Simulation summary

GGA-PBEsol gives tetragonal TaZn8 [I4/mmm] (remark: without LO-TO splitting) a highest phonon wavenumber at q = 0 (without LO–TO splitting) of 197 cm^-1.